First-principles data

4H-silicon carbide, Ni_i diffusion, net charge 0; RPA+ on r2SCAN's orbitals (remark: this method missed its lab check); activation energy for migration in the (0 0 1) plane 1.86 eV